According to hybrid DFT (HSE06), NiPdAg₂O₄ (P2/m) has a theoretical band gap of 1.4 eV.